Computed values

| Crystal | Symmetry | Case | Functional | Result |
|---|---|---|---|---|
| Mo4PoTe7 | #164 | - | r2SCAN+rVV10 | formation energy per atom -0.3 eV per atom |
| AgCuMgSiS4 | #82 | (110) slab, slab: large | the study of adsorption in HSE06+D4 (starting from r2SCAN's structures) | ΔE_ads(H2O) at the HSE06-D4 level -1.88 eV |
| BiHf7Zr8O32 | #35 | - | r2SCAN | formation energy per atom -3.6 eV per atom |
| CuSb2Te | #164 | - | r2SCAN+D4 | shear modulus of elasticity 12 GPa; elastic modulus 33 GPa |